Computed values

Q: What does r2SCAN+rVV10 give for the reaction O-H* + Mo(NMe2)4 → O-Mo(NMe2)3* + HNMe2 (Mo(NMe2)4 = tetrakis(dimethylamido)molybdenum) on β-Si3N4(0001) with 6.0 OH and 6.0 NH per nm² (1.50 nm² cell) (remark: this method missed its lab check on barriers; from a constrained structure, not a true saddle; the slab has a lower form)?
A: The activation barrier (from the adsorbed state) is 0.51 eV and the transition-state energy (relative to the separated reactants) is -0.39 eV.